{"compound": "the reaction CH3CH(CH3)OH* → CH3CH(CH2)OH* + H* on Mo(110) precovered with 4.5 N(CH3)2 per nm²", "system": "1.12 nm² cell", "method": "optB88-vdW//rev-vdW-DF2", "remark": "the same calculation in rev-vdW-DF2 missed its lab check on clean surfaces' barriers; the layer rearranges into a higher form than its reference, and a lower one may exist; it binds differently on the clean surface", "energy of the transition state less that on the clean surface, both relative to the gas [eV]": 0.93}